Cu (111), bare, reaction Ru(tmm)(CO)3 → Ru(tmm)(CO)2* + CO* (Ru(tmm)(CO)3 = tricarbonyl(trimethylenemethane)ruthenium) at a full inhibitor layer of 1-octanethiol (bound by OctSH → C8H17S* + ½ H2; 6.1 per nm²), 10 Pa gas pressure, 1.48 nm² cell by transition-state theory on r2SCAN+rVV10 (remark: not checked against measurements; a surface atom is drawn up, over an unknown barrier; an inhibitor lifts off the surface, over an unknown barrier; from a constrained structure, not a true saddle; includes a rearrangement of the surface; the final products' energy is unknown; the inhibitors move aside, over an unknown barrier; with estimated vibrations) => log10(net TOF / s⁻¹) at 150 °C, without competing reactions -64.2, log10(net TOF / s⁻¹) at 250 °C, without competing reactions -52.0, log10(net TOF / s⁻¹) at 350 °C, without competing reactions -43.8